Computed values

BaCuSn (space group P-6m2), on the lattice of BaAuSn / OFR2 / calculated band gap E_g: 0.00 eV
L12 TiCo3 (space group Pm-3m, #221), under biaxial strain of -2.4% in the (111) plane / MACE-MPA-0 (machine-learned potential) / elastic strain energy: 17.46 meV per atom / direction-averaged in-plane stress σ_ip (positive for tension): -10.51 GPa
Cu2HgGeS2Se2 (space group Fmm2) / DFT (LDA) (remark: doubtful: it includes the strain energy of another functional's geometry) / formation energy per atom: -0.30 eV per atom
lanthanum zinc arsenide (LaZnAs) (space group P63/mmc, #194) / PET-MAD-S 1.6 (machine-learned potential) / cell volume per atom: 22.6 Å³ per atom